Simulation summary

| Formula | Space group | System | Method | Result | experiment |
|---|---|---|---|---|---|
| PSbSnSr2 | P21/m, #11 | (0 1 0) slab, 4.4 Å slab | hybrid DFT (HSE06) | surface energy 0.5 J/m² | - |
| Ca4F5H3 | P-43m, #215 | - | PBEsol+D3 | volume 13 Å³ per atom | - |
| AlInGaTe3 | C2/m | - | SCAN | calculated band gap 0.0 eV | - |
| cubic perovskite SrFeO3 | Pm-3m | - | r²SCAN-L | density of states within about 0.4 eV of the Fermi level 0.243 states/eV per atom; spin polarisation near the Fermi level -30.20 %; largest spin moment on one atom 2.894 μB | ordered moment 2.7 μB (cubic perovskite, for Fe, 77 K, stoichiometric, helical order) |